r2SCAN+rVV10 predicts that a C atom (bonded to H, O and C, and to Ru of the surface) of intact adsorbed benzaldehyde on bare Ru(0001) (coverage 0.99 per nm²) has a length of the C–H bond of 1.09 Å, a length of the C–O bond of 1.36 Å, a d_C-C of 1.45 Å, an adsorbate–surface C–Ru bond length of 2.15 Å and a height h above the top non-H atom of the adsorbate-free slab of 2.0 Å.

r2SCAN-D4//ωB97X-D3(BJ) gives the gas-phase dissociative electron attachment e⁻ + SeCl(NMe2) → SeCl⁻ + NMe2 (remark: not checked against measurements) a thermochemical onset at 0 K of -0.15 eV.

LAK on r2SCAN geometries gives an In atom (with a share of the trapped electrons; neighbours O at 2.21, 2.22, 2.25 and 2.36 Å; nearest metal Zn at 2.72 Å; 1.84 Å from the defect) at an O vacancy holding one H (charge -1; as H on metal; the missing O was bonded to 3 In and 1 Zn; nearest metals Zn at 1.8 Å, In at 1.8 Å, In at 2.2 Å, Zn at 2.9 Å and In at 3.2 Å) in amorphous InZnO_x (In/Zn = 2/1) (remark: such values missed their lab check, which had only other elements; a learned potential made the glass; it may ionize in a larger cell; metals trap two of the electrons, and in HSE06 such forms are almost never as stable as charge +1) a ¹¹⁵In quadrupolar coupling constant C_Q of -329 MHz and a η (EFG) of 0.81.

HSE06 on r2SCAN geometries predicts that an In atom (bonded to 5 O; 3.94 Å from the defect) at an O vacancy holding one H (charge +1; as H on metal; the missing O was bonded to 3 In; nearest metals In at 2.2 Å, In at 2.2 Å, In at 2.3 Å, In at 3.8 Å and In at 3.8 Å) in amorphous In2O3 (remark: such values missed their lab check, which had only other elements; a learned potential made the glass) has a ¹¹⁵In quadrupolar coupling constant C_Q of -224 MHz.

r2SCAN+rVV10 predicts that AlEt3 adsorbed on bare NiAl(110) (coverage 1.08 per nm², intact) has a nearest adsorbate Al–surface Al bond distance of 2.70 Å, a shortest interfacial Al-Ni bond, adsorbate Al to substrate Ni of 2.66 Å, a shortest interfacial C-Al bond, adsorbate C to substrate Al of 2.19 Å and a maximum adsorption-induced Al–C bond length change of 0.267 Å.

HSE06-D3(BJ) on r2SCAN+rVV10 geometries gives a 4-layer stack of WS2 in AbA CaC AcA CbC stacking (sites lettered from the bottom, anions in capitals) (remark: not checked against measurements) a ΔV (top vacuum − bottom vacuum) of 0.0 mV and a 2D polarization Pz (+z upward, normal to the layers) of 0.000 pC/m.

RPBE-D3//r2SCAN+rVV10 gives BH3 on an amorphous SiO2 film surface with [OH] = 4.1 nm⁻² (molecular adsorption, coverage 0.69 nm⁻²) (remark: the same calculation in r2SCAN+rVV10 missed its lab check; one small patch, and a learned potential made the glass; counts from the monomer, though the vapour can be largely dimers; the surface is metastable, as it has a lower form; at best metastable, as a reacted form is lower in r2SCAN+rVV10) an adsorption energy, defined as E(adsorbate/surface) − E(surface) − E(free adsorbate) of -0.84 eV.

HISS gives an osmium substitutional on aluminum in α-Al2O3 (space group R-3c, #167) (spin-polarized, total moment 1 μB at charge state -4 and 2 μB at charge state -5, not the lowest-energy structure but a metastable one at charge state -4) (remark: one charge is never the lowest (negative U); the same atoms are lower as another defect; an unsure charge correction) a generalized coordinate change ΔQ, charge states -4/-5 of 4.33 amu^½ Å and a peak atomic displacement for the -4/-5 charge-state pair of 0.27 Å.